Calculated properties

Crystal & Symmetry & System & Method & Result \\
\hline
RbV16S4 & Cmmm & - & r2SCAN & mean specific surface energy of the Wulff polyhedron 0.70 J m⁻²; fraction of the Wulff shape covered by the predominant {hkl} family 71 %; elongation of the Wulff shape 1 \\
Hf2ZnGeSi2Se & P4/nmm & - & r2SCAN & mean specific surface energy of the Wulff polyhedron 0.61 J m⁻²; fraction of the Wulff shape covered by the predominant {hkl} family 66 %; flatness of the crystal's equilibrium form 4.44; elongation of the Wulff shape 1; particle sphericity from the Wulff construction 0.66; 5 nm particle formation energy -0.552 eV per atom \\
orthorhombic Ac$_{3}$MgIr & Cmcm, #63 & - & r2SCAN+rVV10 & mean specific surface energy of the Wulff polyhedron 0.75 J m⁻²; fraction of the Wulff shape covered by the predominant {hkl} family 22 %; flatness of the crystal's equilibrium form 1.29; elongation of the Wulff shape 1.12; particle sphericity from the Wulff construction 0.92; 5 nm particle formation energy -0.120 eV per atom \\
tetragonal KNaZnSiSe$_{4}$ & P4/nbm, #125 & - & r2SCAN+rVV10 & mean specific surface energy of the Wulff polyhedron 0.38 J m⁻²; fraction of the Wulff shape covered by the predominant {hkl} family 33 %; flatness of the crystal's equilibrium form 1; elongation of the Wulff shape 2.14; particle sphericity from the Wulff construction 0.89; 5 nm particle formation energy -0.903 eV per atom \\
monoclinic V$_{5}$S$_{9}$ & Cm, #8 & - & r2SCAN & mean specific surface energy of the Wulff polyhedron 0.31 J m⁻²; flatness of the crystal's equilibrium form 1.09 \\
rhombohedral SnV(BO$_{3}$)$_{2}$ & R-3, #148 & - & r2SCAN & mean specific surface energy of the Wulff polyhedron 0.47 J m⁻²; fraction of the Wulff shape covered by the predominant {hkl} family 57 %; flatness of the crystal's equilibrium form 2.44; elongation of the Wulff shape 1; 5 nm particle formation energy -2.288 eV per atom \\
rhombohedral Cs$_{2}$Ba$_{3}$Ag$_{3}$Au$_{15}$ & R3m, #160 & - & r2SCAN+rVV10 & mean specific surface energy of the Wulff polyhedron 0.32 J m⁻²; fraction of the Wulff shape covered by the predominant {hkl} family 72 %; flatness of the crystal's equilibrium form 4.94; elongation of the Wulff shape 1; particle sphericity from the Wulff construction 0.62; 5 nm particle formation energy -0.241 eV per atom \\
trigonal K$_{3}$Ba$_{2}$La$_{3}$Pt$_{4}$Zn$_{4}$C$_{12}$ & P-3m1, #164 & - & r2SCAN+rVV10 & mean specific surface energy of the Wulff polyhedron 0.50 J m⁻²; fraction of the Wulff shape covered by the predominant {hkl} family 75 %; flatness of the crystal's equilibrium form 5.66; elongation of the Wulff shape 1; particle sphericity from the Wulff construction 0.58; 5 nm particle formation energy -0.294 eV per atom \\
tetragonal PrCoGe & P4/nmm, #129 & face: (0 0 1) & r2SCAN & mean specific surface energy of the Wulff polyhedron 0.89 J m⁻²; flatness of the crystal's equilibrium form 2.18; elongation of the Wulff shape 1; 5 nm particle formation energy -0.416 eV per atom \\
SiP & P4/m & - & r2SCAN & mean specific surface energy of the Wulff polyhedron 0.61 J m⁻²; fraction of the Wulff shape covered by the predominant {hkl} family 70 %; flatness of the crystal's equilibrium form 1; elongation of the Wulff shape 1.76; particle sphericity from the Wulff construction 0.85; 5 nm particle formation energy -0.025 eV per atom \\
tetragonal barium aluminum silicate & P4$_{2}$22, #93 & - & PBEsol & mean specific surface energy of the Wulff polyhedron 0.43 J m⁻²; fraction of the Wulff shape covered by the predominant {hkl} family 81 %; flatness of the crystal's equilibrium form 1 \\
K3CaY3Sc6Ni6Bi8Se3 & P3m1 & face: (0 1 9) & r2SCAN+rVV10 & mean specific surface energy of the Wulff polyhedron 0.47 J m⁻²; fraction of the Wulff shape covered by the predominant {hkl} family 69 %; flatness of the crystal's equilibrium form 4.19; elongation of the Wulff shape 1; particle sphericity from the Wulff construction 0.65; 5 nm particle formation energy -0.832 eV per atom \\
tetragonal NaSr$_{2}$Co$_{8}$Al$_{6}$Si$_{2}$ & P4/mmm, #123 & - & r2SCAN & mean specific surface energy of the Wulff polyhedron 0.58 J m⁻²; fraction of the Wulff shape covered by the predominant {hkl} family 76 %; flatness of the crystal's equilibrium form 5.85; elongation of the Wulff shape 1; 5 nm particle formation energy -0.323 eV per atom \\
cubic K$_{3}$AsTe$_{3}$ & P2$_{1}$3, #198 & - & r2SCAN+rVV10 & mean specific surface energy of the Wulff polyhedron 0.27 J m⁻²; fraction of the Wulff shape covered by the predominant {hkl} family 43 %; flatness of the crystal's equilibrium form 1; elongation of the Wulff shape 1; particle sphericity from the Wulff construction 0.95; 5 nm particle formation energy -0.787 eV per atom \\
tetragonal Ba$_{4}$AgPd$_{2}$O$_{6}$Br$_{2}$ & I4/mmm, #139 & - & r2SCAN+rVV10 & mean specific surface energy of the Wulff polyhedron 0.45 J m⁻²; fraction of the Wulff shape covered by the predominant {hkl} family 68 %; flatness of the crystal's equilibrium form 4.44; elongation of the Wulff shape 1; 5 nm particle formation energy -1.836 eV per atom \\
tetragonal Cs$_{2}$Li$_{2}$Ba$_{2}$MgF$_{10}$ & I4/mmm, #139 & - & r2SCAN+rVV10 & mean specific surface energy of the Wulff polyhedron 0.40 J m⁻²; fraction of the Wulff shape covered by the predominant {hkl} family 56 %; flatness of the crystal's equilibrium form 2.68; elongation of the Wulff shape 1; particle sphericity from the Wulff construction 0.79; 5 nm particle formation energy -3.564 eV per atom \\
CsTi9Al2Bi3 & P-3m1 & - & r2SCAN+rVV10 & mean specific surface energy of the Wulff polyhedron 0.42 J m⁻²; fraction of the Wulff shape covered by the predominant {hkl} family 81 %; elongation of the Wulff shape 1 \\
Ca1 K3 Mn4 O16 Sr1 Y3 & P$\bar{1}$ & - & r2SCAN & mean specific surface energy of the Wulff polyhedron 0.56 J m⁻²; fraction of the Wulff shape covered by the predominant {hkl} family 66 %; flatness of the crystal's equilibrium form 3.33; 5 nm particle formation energy -2.613 eV per atom \\
monoclinic YMnFeO$_{4}$ & P2/m, #10 & - & r2SCAN & mean specific surface energy of the Wulff polyhedron 0.77 J m⁻²; fraction of the Wulff shape covered by the predominant {hkl} family 50 %; flatness of the crystal's equilibrium form 1.07; elongation of the Wulff shape 1.18; particle sphericity from the Wulff construction 0.84; 5 nm particle formation energy -2.459 eV per atom \\
trigonal CsIr$_{3}$O$_{6}$ & P-31m, #162 & - & r2SCAN & mean specific surface energy of the Wulff polyhedron 0.56 J m⁻²; flatness of the crystal's equilibrium form 2.94; elongation of the Wulff shape 1; particle sphericity from the Wulff construction 0.78; 5 nm particle formation energy -0.850 eV per atom \\
cubic ordered Ge$_{0.125}$Si$_{0.875}$C & F-43m, #216 & - & r2SCAN+rVV10 & mean specific surface energy of the Wulff polyhedron 3.43 J m⁻²; flatness of the crystal's equilibrium form 1; elongation of the Wulff shape 1; particle sphericity from the Wulff construction 0.94; 5 nm particle formation energy 0.051 eV per atom \\
hexagonal Ca$_{5}$Bi$_{3}$ & P6$_{3}$/mcm, #193 & - & r2SCAN+rVV10 & mean specific surface energy of the Wulff polyhedron 0.71 J m⁻²; fraction of the Wulff shape covered by the predominant {hkl} family 35 %; flatness of the crystal's equilibrium form 1.3; elongation of the Wulff shape 1; particle sphericity from the Wulff construction 0.95; 5 nm particle formation energy -0.858 eV per atom \\
Fe8BeBAs4 & I422 & - & r2SCAN & mean specific surface energy of the Wulff polyhedron 0.78 J m⁻²; fraction of the Wulff shape covered by the predominant {hkl} family 78 %; flatness of the crystal's equilibrium form 1; elongation of the Wulff shape 2.02; particle sphericity from the Wulff construction 0.79; 5 nm particle formation energy -0.009 eV per atom \\
trigonal Hg$_{3}$Sc$_{7}$N$_{6}$ & P-3m1, #164 & - & r2SCAN & mean specific surface energy of the Wulff polyhedron 1.06 J m⁻²; fraction of the Wulff shape covered by the predominant {hkl} family 56 %; flatness of the crystal's equilibrium form 1.69; elongation of the Wulff shape 1; particle sphericity from the Wulff construction 0.81; 5 nm particle formation energy -1.550 eV per atom \\